Relaxed structures from a DFT study of the ligand transfer F* + TiCl4 → Cl* + TiFCl3, which hands Cl to the added Hf atom (originally bonded to 6 F) on HfF4(100) with one added HfF4 unit

They can include metastable forms and reference structures, such as a clean host or a free molecule. Learned potentials proposed many of the starting structures, and made any amorphous part.

A slab (Cl4F132Hf33Ti), relaxed in r2SCAN+rVV10 with the first 54 atoms held:
170
Lattice="12.5099 0 0 -3.1301 12.1119 0 0 0 32.5" pbc="T T F"
F 6.862 3.337 6
F -0.847 4.198 6.009
F -0.958 9.393 6
F 3.844 10.254 6.009
F 12.185 1.041 6.611
F 3.534 3.062 6.595
F 4.365 7.097 6.611
F 8.224 9.118 6.595
F 9.27 5.714 6.898
F 1.45 11.769 6.898
F 7.005 0.626 7.086
F -0.815 6.682 7.086
F 9.272 3.13 7.294
F 1.452 9.186 7.294
Hf 7.364 2.529 7.61
Hf 10.753 4.718 7.566
Hf -0.456 8.585 7.61
Hf 2.933 10.774 7.566
F 1.586 2.205 8.095
F 6.276 8.261 8.095
F 4.196 5.037 8.199
F 8.885 11.093 8.199
F 5.468 2.561 8.308
F 10.158 8.617 8.308
F 11.482 2.902 8.389
F 3.661 8.958 8.389
Hf -0.117 1.059 8.47
Hf 3.429 3.119 8.461
Hf 4.573 7.115 8.47
Hf 8.118 9.175 8.461
F 7.421 4.031 8.985
F -0.319 5.206 9.028
F -0.399 10.087 8.985
F 4.371 11.262 9.028
F 1.973 4.347 9.243
F 6.662 10.404 9.243
F 10.512 0.708 9.254
F 3.602 1.217 9.28
F 8.157 1.512 9.276
F 6.129 6.044 9.302
F 2.691 6.764 9.254
F 8.292 7.274 9.28
F 0.337 7.568 9.277
F -1.691 12.1 9.302
F 9.638 5.04 9.384
F 1.818 11.096 9.384
F 0.243 1.979 10.409
F 4.248 3.604 10.396
Hf 7.881 5.522 10.368
Hf 1.084 5.927 10.354
F 4.932 8.034 10.41
F 8.938 9.661 10.396
Hf 0.06 11.578 10.368
Hf 5.774 11.983 10.354
F 7.178 0.338 11.426
F 6.289 4.589 11.423
F 2.769 5.386 11.435
F -0.67 6.382 11.4
F 0.851 9.93 11.399
F 5.279 10.254 11.448
F -1.521 10.651 11.415
F 7.439 11.438 11.425
F 4.673 0.395 11.486
F 2.288 0.932 11.509
F 9.451 1.522 11.514
F 8.686 3.911 11.455
F 0.608 4.203 11.471
F 9.344 6.425 11.536
F 6.972 6.966 11.525
F 1.631 7.553 11.528
F -0.025 0.386 12.272
Hf 0.911 2.271 12.332
Hf 4.386 4.417 12.321
F 4.693 6.429 12.338
Hf 5.608 8.323 12.332
F 7.472 9.124 12.342
Hf 9.072 10.482 12.296
F 2.796 3.072 12.39
F 5.201 2.57 12.737
F 3.616 8.595 12.728
F 9.857 8.629 12.736
F 11.437 2.585 12.77
F 2.575 10.797 12.943
Hf 5.974 0.697 13.12
Hf 9.422 2.868 13.127
Hf 10.655 6.783 13.143
F -0.263 8.151 13.104
Hf 1.621 8.944 13.081
F 7.564 2.052 13.164
F 10.34 4.763 13.162
F -0.121 5.782 13.807
F 4.046 0.538 13.927
F 8.037 4.246 13.92
F 5.599 9.67 13.925
F 0.323 10.324 13.87
F -2.138 10.839 13.896
F 9.741 0.932 13.987
F 1.533 1.155 13.97
F 0.971 3.577 13.998
F 5.647 4.76 13.956
F 3.15 4.905 14.031
F 8.7 6.616 14.032
F 7.885 10.918 13.964
F 4.457 11.815 14.003
F 1.912 7.133 14.092
F 6.268 7.265 14.052
F 2.471 9.425 15.006
Hf -0.655 11.724 15.029
F 6.094 1.371 15.1
F 10.004 3.139 15.071
Hf 1.391 5.31 15.067
Hf 7.148 5.678 15.091
F -1.701 7.435 15.061
Hf 6.166 11.297 15.089
F -0.987 9.846 15.892
F 2.864 1.454 15.991
F -0.3 4.396 16.004
F 6.737 3.811 16.132
F 6.992 9.687 16.059
F 1.096 11.337 16.129
F 8.428 0.736 16.222
F 8.81 5.14 16.204
F 5.403 5.948 16.235
F 0.427 6.717 16.177
F 4.526 10.439 16.186
F -2.206 12.02 16.345
F 7.63 12.076 16.349
F 2.107 3.877 16.444
F 2.819 6.27 16.355
F 7.524 7.226 16.442
Hf 2.593 10.194 16.925
Hf 6.983 1.96 16.986
Hf 10.441 4.098 16.98
F 1.088 8.847 16.97
F 11.387 2.226 17.052
Hf -0.907 8.073 17.11
F 4.941 2.341 17.177
F 10.741 6.112 17.251
F 9.617 8.482 17.292
F 6.276 0.007 17.386
F 8.78 2.91 17.382
F 3.601 8.48 17.549
Hf 3.029 2.54 17.744
Hf 4.157 6.509 17.846
Hf 12.082 0.462 17.901
Hf 7.552 8.727 17.916
F 3.946 4.485 18.032
F 1.09 1.988 18.071
F 8.496 10.565 18.124
F 3.289 0.544 18.197
F -0.815 9.852 18.349
F 5.925 7.22 18.395
F 6.056 9.762 18.509
F 1.706 10.5 18.734
F 10.739 4.033 18.829
F -0.273 7.424 18.761
F 6.871 2.081 18.851
F -2.102 11.802 19.136
F 10.926 0.838 19.321
F 3.283 6.57 19.498
F 8.22 8.041 19.534
F 3.209 2.607 19.679
Hf -0.132 11.225 19.734
F 4.528 0.282 20.45
F 2.271 0.513 21.042
Cl -0.102 9.603 21.375
Cl 5.541 2.971 21.552
Ti 3.756 1.716 21.733
Cl 2.272 3.131 22.498
Cl 4.194 0.539 23.502

A slab (Cl4F132Hf33Ti), relaxed in r2SCAN+rVV10 with the first 54 atoms held:
170
Lattice="12.5099 0 0 -3.1301 12.1119 0 0 0 32.5" pbc="T T F"
F 6.862 3.337 6
F -0.847 4.198 6.009
F -0.958 9.393 6
F 3.844 10.254 6.009
F 12.185 1.041 6.611
F 3.534 3.062 6.595
F 4.365 7.097 6.611
F 8.224 9.118 6.595
F 9.27 5.714 6.898
F 1.45 11.769 6.898
F 7.005 0.626 7.086
F -0.815 6.682 7.086
F 9.272 3.13 7.294
F 1.452 9.186 7.294
Hf 7.364 2.529 7.61
Hf 10.753 4.718 7.566
Hf -0.456 8.585 7.61
Hf 2.933 10.774 7.566
F 1.586 2.205 8.095
F 6.276 8.261 8.095
F 4.196 5.037 8.199
F 8.885 11.093 8.199
F 5.468 2.561 8.308
F 10.158 8.617 8.308
F 11.482 2.902 8.389
F 3.661 8.958 8.389
Hf -0.117 1.059 8.47
Hf 3.429 3.119 8.461
Hf 4.573 7.115 8.47
Hf 8.118 9.175 8.461
F 7.421 4.031 8.985
F -0.319 5.206 9.028
F -0.399 10.087 8.985
F 4.371 11.262 9.028
F 1.973 4.347 9.243
F 6.662 10.404 9.243
F 10.512 0.708 9.254
F 3.602 1.217 9.28
F 8.157 1.512 9.276
F 6.129 6.044 9.302
F 2.691 6.764 9.254
F 8.292 7.274 9.28
F 0.337 7.568 9.277
F -1.691 12.1 9.302
F 9.638 5.04 9.384
F 1.818 11.096 9.384
F 0.243 1.979 10.409
F 4.248 3.604 10.396
Hf 7.881 5.522 10.368
Hf 1.084 5.927 10.354
F 4.932 8.034 10.41
F 8.938 9.661 10.396
Hf 0.06 11.578 10.368
Hf 5.774 11.983 10.354
F 7.173 0.33 11.421
F 6.289 4.591 11.42
F 2.77 5.389 11.433
F -0.666 6.39 11.402
F 0.85 9.92 11.388
F 5.283 10.255 11.448
F -1.523 10.654 11.413
F 7.446 11.443 11.422
F 4.659 0.393 11.503
F 2.285 0.932 11.511
F 9.455 1.521 11.514
F 8.681 3.915 11.463
F 0.608 4.203 11.473
F 9.351 6.429 11.522
F 6.975 6.971 11.519
F 1.627 7.551 11.533
F -0.022 0.391 12.292
Hf 0.913 2.268 12.336
Hf 4.388 4.419 12.318
F 4.695 6.432 12.336
Hf 5.608 8.326 12.332
F 7.474 9.129 12.347
Hf 9.07 10.482 12.299
F 2.795 3.076 12.388
F 5.195 2.571 12.735
F 3.615 8.592 12.733
F 9.86 8.626 12.734
F 11.438 2.584 12.769
F 2.584 10.796 12.925
Hf 5.973 0.7 13.122
F 7.563 2.047 13.129
Hf 9.423 2.864 13.129
Hf 10.655 6.777 13.133
F -0.262 8.154 13.135
Hf 1.62 8.949 13.077
F 10.335 4.761 13.153
F -0.119 5.77 13.806
F 0.331 10.361 13.832
F 5.66 4.764 13.947
F 5.594 9.679 13.926
F -2.147 10.836 13.892
F 4.075 0.551 13.989
F 9.726 0.937 13.999
F 1.563 1.162 13.99
F 0.971 3.572 14.002
F 8.038 4.211 13.955
F 3.156 4.911 14.026
F 8.686 6.599 13.994
F 6.285 7.281 14.035
F 7.875 10.929 13.968
F 4.44 11.82 14.023
F 1.915 7.137 14.097
F 2.458 9.452 15.004
Hf -0.663 11.706 15.042
F 6.12 1.427 15.09
F 10.042 3.142 15.068
Hf 1.398 5.305 15.065
Hf 7.154 5.689 15.085
F -1.735 7.387 15.06
Hf 6.156 11.299 15.1
F -0.958 9.77 15.815
F -0.267 4.381 16.043
F 2.827 1.309 16.147
F 6.99 9.685 16.065
F 8.41 0.741 16.235
F 6.706 3.869 16.182
F 8.831 5.147 16.182
F 5.394 6.054 16.159
F 0.415 6.714 16.153
F 4.524 10.438 16.195
F 1.05 11.305 16.193
F -2.251 11.894 16.337
F 2.158 3.863 16.414
F 2.799 6.276 16.368
F 7.557 7.227 16.436
F 7.608 12.069 16.375
Hf 2.589 10.19 16.93
Hf 6.96 1.982 16.984
Hf 10.442 4.097 16.979
F 1.114 8.811 16.978
F 11.347 2.211 17.077
Hf -0.903 8.06 17.079
F 4.922 2.318 17.165
F 10.754 6.106 17.264
F 9.632 8.493 17.28
F 6.259 0.01 17.38
F 8.758 2.926 17.365
F 3.615 8.501 17.564
Hf 3.029 2.608 17.816
Hf 4.183 6.524 17.82
Hf 12.096 0.457 17.893
F 4.113 4.513 17.924
Hf 7.571 8.726 17.917
F 1.086 1.931 17.976
F -0.793 9.908 18.249
F 8.522 10.559 18.152
F 5.955 7.219 18.382
F 6.08 9.759 18.525
F 3.439 0.744 18.606
F 1.68 10.485 18.739
F 10.694 4.031 18.835
F -0.292 7.471 18.761
F 6.84 2.104 18.855
F -2.046 11.824 19.146
F 11.015 0.825 19.374
F 3.296 6.536 19.467
F 8.244 8.022 19.526
F 2.772 3.142 19.6
Hf -0.157 11.125 19.762
F 1.438 11.787 20.851
Cl -0.556 9.406 21.252
Cl 2.141 0.673 21.57
Cl 5.788 2.244 21.825
Ti 4.324 0.807 22.539
Cl 2.097 11.332 23.72
F 3.572 1.734 23.81
